Simulation summary

* rhombohedral bismuth sulfate (Bi2(SO4)3) in R-3c, No. 167: r2SCAN (remark: has imaginary modes; without LO-TO splitting) highest zone-center phonon 1221 cm-1
* cubic K2NaCo(NO2)6 in Fm-3, No. 202: r2SCAN+U (remark: without LO-TO splitting) highest zone-center phonon 1436 cm-1
* monoclinic Y3ONS2 in C2/m, No. 12: r2SCAN (remark: without LO-TO splitting) highest zone-center phonon 627 cm-1
* tetragonal Ba2HfTe2S2 in I4/mmm, No. 139: r2SCAN+rVV10 (remark: without LO-TO splitting) highest zone-center phonon 320 cm-1